First-principles data

We ran r²SCAN on Co2 Ge3 O8(100) surface [C2/m, monoclinic] (9.5 Å film) (remark: doubtful: the cells may be in different spin or electronic states, so their differences needn't come from the stated change) and found that its surface energy is 0.71 J m⁻².